DFT results

Compound	Symmetry	System	Theory	Remark	Principal ¹⁷O hyperfine value (smallest in size) [MHz]	Principal ¹⁷O hyperfine value (middle in size) [MHz]	Principal ¹⁷O hyperfine value (largest in size) [MHz]	Core-polarization part of the isotropic ¹⁷O hyperfine coupling [MHz]
theta-Al2O3	C2/m	Ga on Al's site next to a vacancy of O, charge +1, spin 1/2, on the Al site with 4 O at a mean 1.77 Å and the O site with 3 Al at a mean 1.83 Å, about Cs symmetry, nucleus: O with 2 Al at 1.75 to 1.87 Å and 1 Ga at 1.83 Å, 1.83 Å from the atom with the most spin, mean of 2 alike	HSE06	this charge is never the stable one	-24.5	-24.8	-57.9	8.43
polar orthorhombic HfO2	Pca21	La_Hf–Zr_Hf, charge 0, spin 1/2, about C1 symmetry, nucleus: O with 1 O at 2.08 Å and 4 Hf at 2.19 to 2.32 Å, 2.08 Å from the atom with the most spin	HSE06	a lower, rearranged state exists; the electron may be partly the host's own	-6.10	-6.50	-200	55.3